{"compound": "amorphous Zn0.55Ga0.45O1.225", "method": "r²SCAN+rVV10", "remark": "a learned potential made the glass", "ρ [g/cm^3]": 5.326, "elastic modulus (E) [GPa]": 97.3, "average cation coordination": 4.28, "mean bond distance [Å]": 1.933, "formation energy [eV per atom]": -1.78}
{"compound": "amorphous Sb36Ge14Te50", "method": "r²SCAN+rVV10", "remark": "a learned potential made the glass", "ρ [g/cm^3]": 5.787, "elastic modulus (E) [GPa]": 23.4, "mean coordination number": 2.79, "mean bond distance [Å]": 2.834, "formation energy [eV per atom]": 0.0356}